Calculated properties

Compound	Symmetry	Case	Theory	Average electron effective mass [m₀]
CdI2-type silicon disulfide	P-3m1, trigonal	2D sheet, 3 monolayers	DFT (LDA)	0.26
monoclinic SnGeSTe	Pm, monoclinic	2D sheet, 2 monolayers	HISS	0.19
tetragonal yttrium pyrosilicate	P4₃2₁2, tetragonal	-	DFT (LDA)	1.01
cubic RhLiTlKF₆	F-43m, cubic	-	DFT (PBEsol)	1.98
rhombohedral TlCaSCl	R3m, rhombohedral	2D sheet, 1-layer	TASK	0.96
orthorhombic SnHf₂SiO₈	Imm2, orthorhombic	-	hybrid DFT (HSE06)	0.42
tetragonal PtPdFe₂Hf₄Sb₄	I-4, tetragonal	-	DFT (PBEsol)	1.39
monoclinic Cd₃MgS₂Te₂	Cm, monoclinic	-	GLLB-SC	0.15